Calculations on BaSeP2O8 [C2/m] (-1.5% biaxial strain in the (001) plane) with PBEsol yield an average volume per atom of 13.6 Å³/atom.